MnMg2IBr5 (space group Cm, #8) by DD-RSH-CAM → largest spin moment on one atom 4.745 μB